Task: estimate the PBE result for hexagonal TaTi₂B₆ (space group P6/mmm).
Answer: bulk elastic modulus 269 GPa

Q: What does r²SCAN+rVV10 give for AuInO2 (space group P63/mmc)?
A: The bulk elastic modulus is 146 GPa.

Task: estimate the r²SCAN+rVV10 result for cubic PbBaNa₂ (space group Fm3̄m).
Answer: bulk elastic modulus 22 GPa

Task: estimate the r2SCAN result for hexagonal SnTi₃B₄ (space group P6̄m2).
Answer: bulk elastic modulus 192 GPa

Task: estimate the PBE result for orthorhombic Ta₂ScB₂O (space group Cmmm).
Answer: bulk elastic modulus 230 GPa

Q: What does r2SCAN give for Dy4Ir7Sn6 (space group I4mm)?
A: The bulk elastic modulus is 119 GPa.

Q: What does r2SCAN give for LuFe2Si2 (space group I4/mmm) (no spin)?
A: The bulk elastic modulus is 161 GPa.

Q: What does r2SCAN give for orthorhombic WBaNa₂O₅ (space group Ama2)?
A: The bulk elastic modulus is 53 GPa.